Calculated properties

At the PBEsol on r2SCAN+rVV10 geometries level, rutile TiO2 with 2 Y for Ti and 1 Mo for Ti in 16 formula units (lowest arrangement found, stress-free, space group P1, the ideal rutile cell's axes a ≤ b) (remark: not checked against measurements; the rutile cell is partly reconstructed; the rutile cell can't hold a distortion that may lower it) shows a mean Born effective charge of Ti along a of 5.88 e, a mean Born effective charge of Ti along b of 5.92 e, a mean Born effective charge of Ti along c of 6.94 e, a mean Born effective charge of Y along a of 4.07 e, a mean Born effective charge of Y along b of 4.12 e and a mean Born effective charge of Y along c of 5.19 e.
According to RPBE at r2SCAN's lattice, a substitutional Ti impurity at the Hf site next to a H interstitial in ferroelectric orthorhombic hafnium(IV) oxide (charge +1, C1 symmetry, local vibrational mode: the highest of 3, mainly a stretch of O-H) (remark: rough, as the stretch pulls hard on its neighbours) has a harmonic wavenumber of 3378 cm-1.